Calculated properties

DFT (PBEsol) predicts that the band of the antisymmetric Si-C stretch of C bonded to four Si (mixed with the rock of SiH3 bonded to C; one mode per cell) at the reacting site after the step SiH4(g) → SiH3* + H* (at the two atoms of one dimer (bare Si and bare C)) on bare silicon (001) surface with a 2×1 reconstruction (2.4 nm² surface cell) (remark: another conformer than in r2SCAN+rVV10; the product may have lower forms) has a mean length of the stretching bonds of 1.939 Å.
DFT (PBEsol) predicts that the band of the Si-O stretch of OH bonded to Hf and Si (one mode per cell) at the reacting site after the step (O)2HfCl2* + H2O → (O)2HfCl(OH)* + HCl (earlier: HfCl4 binds at O-H and loses Cl as HCl, then the grafted group loses Cl as HCl to another O-H) on amorphous SiO$_{2}$ with 4.1 OH/nm² (1.5 nm² surface cell) (remark: one small patch, and a learned potential made the glass; the product may have lower forms) has a mean length of the stretching bonds of 1.685 Å.